Computed values

| formula | symmetry | case | experimental value | theory | remark | result |
|---|---|---|---|---|---|---|
| Ba2N | R-3m | (11-20) surface, 7.8 Å film | - | r2SCAN | - | average nearest-neighbour interatomic distance 2.512 Å; geometric slab thickness excluding atomic radii 6.440 Å; smallest interatomic separation 2.500 Å |
| CoNiSi4 | Pmmn | - | - | PBEsol | - | enthalpy of formation -0.6 eV/atom |
| kappa-Fe3AlC | Pm-3m | - | - | AM05 | - | volume per atom 10 A^3/atom |
| AlCuNi | I4mm | (110) facet, d_slab = 10.3 Å | - | PBEsol | - | average nearest-neighbour interatomic distance 2.421 Å; geometric slab thickness excluding atomic radii 8.445 Å; smallest interatomic separation 2.348 Å |
| Pb3ZrHf2O9 | Amm2 | - | - | SCAN | doubtful: it includes the strain energy of another functional's geometry | enthalpy of formation -2.8 eV/atom |
| dicobalt boride | I4/mcm | - | a = 5.016, c = 4.22 Å (CuAl2 type, X-ray powder diffraction), density = 8.05 g/cm³ (tetragonal) | PBE | - | lattice constant a 4.949 Å; unit-cell parameter c 4.254 Å; crystal density 8.204 g cm⁻³; average nearest-neighbour interatomic distance 2.126 Å; smallest interatomic separation 2.126 Å |
| Ir2Si2TaZr | Pmn21 | (100) facet, d_slab = 3.9 Å | - | PBEsol | - | average nearest-neighbour interatomic distance 2.483 Å; geometric slab thickness excluding atomic radii 2.648 Å; smallest interatomic separation 2.363 Å |
| MgTe3Zn2 | - | (100) surface slab, thickness ≈ 11 Å, indexed as {110} in the underlying cubic cell, Se substituted for the outermost Te | - | PBEsol | - | conduction band minimum below the vacuum level 3.9 eV |
| MgO2Zn | Cm | (010) facet, d_slab = 8.1 Å | Mg0.5Zn0.5O (alloy): band gap = 4.5 eV (film) | PBE | - | calculated bandgap 2.1 eV |
| MoSe4W | Pmma | - | - | optB88-vdW | doubtful | conduction-band effective mass 0.64 m_0 |
| alpha-GeTe | R3m | (11-20) surface, 8.5 Å film | - | HSEsol | - | calculated smallest valence-to-conduction band gap at the same k-point 1.273 eV |
| B2C4Li | Cmmm | neutral V_Li, 28-atom simulation cell, with respect to the elemental phases | - | PBE | - | ΔEf 2.3 eV |